LAK on r²SCAN geometries gives a Ga atom (bonded to 5 O; 2.52 Å from the defect) at an O vacancy (charge +2; the missing O was bonded to 3 Ga; nearest metals Ga at 2.4 Å, Ga at 2.5 Å, Ga at 2.6 Å, Ga at 2.8 Å and Zn at 3.0 Å) in amorphous Ga-Zn oxide (Ga:Zn = 2:1) (remark: such values missed their lab check; a learned potential made the glass; includes a lasting rearrangement of the glass) a quadrupole coupling C_Q of ⁷¹Ga of 24.8 MHz. HSE06 on r²SCAN geometries gives a Ga atom (with a share of the trapped electrons; neighbours O at 1.84, 1.97 and 2.02 Å; nearest metal Zn at 2.58 Å; 1.48 Å from the defect) at an O vacancy holding one H (charge -1; as H on metal; the missing O was bonded to 1 In and 2 Ga; nearest metals Ga at 1.5 Å, Zn at 1.6 Å, Zn at 2.3 Å, Ga at 2.5 Å and Ga at 3.0 Å) in amorphous InGaZnO4 (remark: such values missed their lab check; a learned potential made the glass; metals trap two of the electrons, and in HSE06 such forms are almost never as stable as charge +1) a quadrupole coupling C_Q of ⁷¹Ga of -30.9 MHz and a field-gradient asymmetry η of 0.53. DFT-r2SCAN gives a Ga atom (bonded to 4 O; 2.74 Å from the defect) at interstitial H (charge -1; as a hydroxyl; nearest metals Zn at 2.3 Å, Zn at 2.3 Å, Zn at 2.5 Å, In at 2.6 Å and Ga at 2.7 Å) in amorphous InGaZnO_x (In/Ga/Zn molar ratio 5/1/6) (remark: such values missed their lab check; a learned potential made the glass; it may ionize in a larger cell; metals trap two of the electrons, and in HSE06 such forms are almost never as stable as charge +1; includes a lasting rearrangement of the glass) a quadrupole coupling C_Q of ⁷¹Ga of -9.4 MHz and a field-gradient asymmetry η of 0.87. LAK on r²SCAN geometries gives a Ga atom (bonded to 5 O at 1.91 to 2.09 Å) in amorphous InGaZnO_x (In/Ga/Zn molar ratio 2/1/2) (quenched structure 1, no defects) (remark: such values missed their lab check; a learned potential made the glass) a quadrupole coupling C_Q of ⁷¹Ga of -15.9 MHz. LAK on r²SCAN geometries gives a Ga atom (bonded to 4 O; to 5 O without the defect; 2.40 Å from the defect) at an O vacancy (charge +2; the missing O was bonded to 1 Ga and 3 Zn; nearest metals Zn at 2.1 Å, Zn at 2.2 Å, Zn at 2.3 Å, Ga at 2.4 Å and Zn at 3.5 Å) in amorphous oxide of Ga and Zn in the atomic ratio 1:5 (remark: such values missed their lab check; a learned potential made the glass; includes a lasting rearrangement of the glass; the sign means little, as η is near 1) a quadrupole coupling C_Q of ⁷¹Ga of 12.7 MHz. DFT-r2SCAN gives a Ga atom (bonded to 4 O; to 5 O without the defect; 2.11 Å from the defect) at an O vacancy (charge +2; the missing O was bonded to 3 Ga; nearest metals Ga at 1.9 Å, Ga at 2.1 Å, Ga at 2.3 Å, Ga at 3.0 Å and Ga at 3.1 Å) in amorphous Ga2O3 (remark: such values missed their lab check; a learned potential made the glass; includes a lasting rearrangement of the glass) a quadrupole coupling C_Q of ⁷¹Ga of 16.8 MHz and a field-gradient asymmetry η of 0.26. HSE06 on r²SCAN geometries gives a Ga atom (bonded to 4 O; 3.39 Å from the defect) at interstitial H (charge +1; as a hydroxyl; nearest metals Ga at 2.3 Å, In at 2.5 Å, In at 2.5 Å, Ga at 2.7 Å and Ga at 2.9 Å) in amorphous oxide of In and Ga in the atomic ratio 1:2 (remark: such values missed their lab check; a learned potential made the glass) a quadrupole coupling C_Q of ⁷¹Ga of 23.8 MHz. HSE06 on r²SCAN geometries gives a Ga atom (bonded to 4 O; to 5 O without the defect; 2.37 Å from the defect) at an O vacancy holding one H (charge +1; as H on metal; the missing O was bonded to 2 In, 1 Ga and 1 Zn; nearest metals In at 2.1 Å, Zn at 2.2 Å, In at 2.2 Å, Ga at 2.4 Å and In at 3.6 Å) in amorphous InGaZnO_x (In/Ga/Zn molar ratio 10/1/1) (remark: such values missed their lab check; a learned potential made the glass) a quadrupole coupling C_Q of ⁷¹Ga of 18.6 MHz. LAK on r²SCAN geometries predicts that a Ga atom (bonded to 5 O at 1.84 to 2.07 Å) in amorphous InGaZnO_x (In/Ga/Zn molar ratio 2/1/3) (quenched structure 1, no defects) (remark: such values missed their lab check; a learned potential made the glass) has a quadrupole coupling C_Q of ⁷¹Ga of -14.0 MHz. LAK on r²SCAN geometries gives a Ga atom (neighbours O at 1.83, 1.87, 1.88 and 1.92 Å; nearest metal Ga at 2.73 Å; 2.25 Å from the defect) at an O vacancy (charge +2; the missing O was bonded to 2 Ga and 1 Zn; nearest metals Zn at 2.0 Å, Ga at 2.2 Å, Ga at 2.3 Å, Ga at 2.5 Å and Ga at 3.3 Å) in amorphous InGaZnO_x (In/Ga/Zn molar ratio 2/1/1) (remark: such values missed their lab check; a learned potential made the glass) a quadrupole coupling C_Q of ⁷¹Ga of 39.7 MHz and a field-gradient asymmetry η of 0.27. LAK on r²SCAN geometries gives a Ga atom (bonded to 5 O; 3.95 Å from the defect) at an O vacancy (charge +2; the missing O was bonded to 2 In, 1 Ga and 1 Zn; nearest metals Zn at 1.8 Å, Ga at 2.5 Å, In at 2.6 Å, In at 2.7 Å and Zn at 3.5 Å) in amorphous InGaZnO_x (In/Ga/Zn molar ratio 4/2/3) (remark: such values missed their lab check; a learned potential made the glass; the structure isn't a minimum in HSE06) a quadrupole coupling C_Q of ⁷¹Ga of 17.4 MHz. DFT-r2SCAN gives a Ga atom (neighbours O at 1.85, 1.86, 1.88 and 2.28 Å; H at 1.66 Å; nearest metal Ga at 2.87 Å; 1.66 Å from the defect) at an O vacancy holding two H (charge 0; as two H on metals; the missing O was bonded to 1 In, 2 Ga and 1 Zn; nearest metals Zn at 1.9 Å, Ga at 2.0 Å, In at 2.2 Å, Ga at 3.0 Å and Ga at 3.2 Å) in amorphous InGaZnO_x (In/Ga/Zn molar ratio 1/2/1) (remark: such values missed their lab check; a learned potential made the glass; includes a lasting rearrangement of the glass) a quadrupole coupling C_Q of ⁷¹Ga of 8.7 MHz and a field-gradient asymmetry η of 0.56. LAK on r²SCAN geometries gives a Ga atom (bonded to 3 O; to 4 O without the defect; 1.84 Å from the defect) at an O vacancy (charge 0; the missing O was bonded to 2 Ga and 2 Zn; nearest metals Zn at 1.7 Å, Ga at 1.8 Å, Ga at 1.8 Å, Zn at 2.6 Å and Zn at 3.1 Å) in amorphous oxide of Ga and Zn in the atomic ratio 1:1 (remark: such values missed their lab check; a learned potential made the glass) a quadrupole coupling C_Q of ⁷¹Ga of 28.7 MHz. LAK on r²SCAN geometries gives a Ga atom (bonded to 4 O at 1.79 to 1.92 Å) in amorphous InGaZnO_x (In/Ga/Zn molar ratio 1/3/6) (quenched structure 2, no defects) (remark: such values missed their lab check; a learned potential made the glass) a quadrupole coupling C_Q of ⁷¹Ga of -21.8 MHz. LAK on r²SCAN geometries predicts that a Ga atom (bonded to 4 O; 3.49 Å from the defect) at interstitial H (charge -1; as H on metal; nearest metals Zn at 1.7 Å, In at 1.8 Å, Ga at 2.8 Å, In at 3.2 Å and Zn at 3.2 Å) in amorphous InGaZnO_x (In/Ga/Zn molar ratio 1/3/2) (remark: such values missed their lab check; a learned potential made the glass; the structure isn't a minimum in HSE06; usually not the lowest form at this charge) has a quadrupole coupling C_Q of ⁷¹Ga of 19.6 MHz. HSE06 on r²SCAN geometries gives a Ga atom (bonded to 4 O at 1.82 to 1.95 Å) in amorphous oxide of In and Ga in the atomic ratio 2:1 (quenched structure 2, no defects) (remark: such values missed their lab check; a learned potential made the glass) a quadrupole coupling C_Q of ⁷¹Ga of 26.4 MHz. HSE06 on r²SCAN geometries gives a Ga atom (bonded to 4 O; 2.76 Å from the defect) at an O vacancy holding one H (charge +1; as H on metal; the missing O was bonded to 3 Ga; nearest metals Ga at 1.8 Å, Ga at 2.2 Å, Ga at 2.3 Å, Ga at 2.8 Å and Ga at 3.4 Å) in amorphous oxide of In and Ga in the atomic ratio 1:5 (remark: such values missed their lab check; a learned potential made the glass) a quadrupole coupling C_Q of ⁷¹Ga of 22.0 MHz. LAK on r²SCAN geometries predicts that a Ga atom (bonded to 4 O; 2.84 Å from the defect) at interstitial H (charge +1; as a hydroxyl; nearest metals Ga at 2.4 Å, Zn at 2.6 Å, In at 2.7 Å, Ga at 2.8 Å and In at 2.9 Å) in amorphous InGaZnO_x (In/Ga/Zn molar ratio 2/2/1) (remark: such values missed their lab check; a learned potential made the glass) has a quadrupole coupling C_Q of ⁷¹Ga of 23.2 MHz. HSE06 on r²SCAN geometries gives a Ga atom (bonded to 4 O at 1.83 to 1.89 Å) (the 2nd highest in coupling of 3 such) in amorphous InGaZnO_x (In/Ga/Zn molar ratio 1/4/1) (quenched structure 2, no defects) (remark: such values missed their lab check; a learned potential made the glass) a quadrupole coupling C_Q of ⁷¹Ga of 13.6 MHz. DFT-r2SCAN gives a Ga atom (bonded to 4 O; to 5 O without the defect; 2.85 Å from the defect) at interstitial H (charge +1; as a hydroxyl; nearest metals Ga at 2.4 Å, In at 2.7 Å, In at 2.7 Å, Ga at 2.9 Å and Ga at 3.1 Å) in amorphous InGaZnO_x (In/Ga/Zn molar ratio 4/1/1) (remark: such values missed their lab check; a learned potential made the glass) a quadrupole coupling C_Q of ⁷¹Ga of 18.2 MHz and a field-gradient asymmetry η of 0.17. DFT-r2SCAN gives a Ga atom (bonded to 5 O; 3.37 Å from the defect) at interstitial H (charge -1; as a hydroxyl; nearest metals Ga at 2.4 Å, Ga at 2.4 Å, Zn at 2.9 Å, Ga at 2.9 Å and Ga at 3.3 Å) in amorphous oxide of Ga and Zn in the atomic ratio 5:1 (remark: such values missed their lab check; a learned potential made the glass; metals trap two of the electrons, and in HSE06 such forms are almost never as stable as charge +1; the sign means little, as η is near 1) a quadrupole coupling C_Q of ⁷¹Ga of 21.6 MHz and a field-gradient asymmetry η of 0.90. LAK on r²SCAN geometries gives a Ga atom (bonded to 4 O at 1.82 to 1.91 Å) in amorphous InGaZnO_x (In/Ga/Zn molar ratio 1/1/2) (quenched structure 5, no defects) (remark: such values missed their lab check; a learned potential made the glass) a quadrupole coupling C_Q of ⁷¹Ga of 17.4 MHz. HSE06 on r²SCAN geometries predicts that a Ga atom (bonded to 4 O; 3.59 Å from the defect) at an O vacancy (charge 0; the missing O was bonded to 1 In and 2 Ga; nearest metals Ga at 1.5 Å, Ga at 1.5 Å, In at 2.3 Å, Ga at 2.7 Å and Ga at 3.5 Å) in amorphous InGaZnO_x (In/Ga/Zn molar ratio 2/3/1) (remark: such values missed their lab check; a learned potential made the glass) has a quadrupole coupling C_Q of ⁷¹Ga of 18.8 MHz. DFT-r2SCAN gives a Ga atom (bonded to 4 O at 1.81 to 1.84 Å) in amorphous InGaZnO_x (In/Ga/Zn molar ratio 1/1/4) (quenched structure 4, no defects) (remark: such values missed their lab check; a learned potential made the glass) a quadrupole coupling C_Q of ⁷¹Ga of -11.1 MHz and a field-gradient asymmetry η of 0.61.